Computed values

According to DFT (r2SCAN), Sc<sub>5</sub>Mg<sub>3</sub> (space group #123) has a number of electrons in occupied 3d states per Sc atom of 2.0 and a barycentre of the filled part of the Sc 3d band referenced to the Fermi energy of -0.91 eV.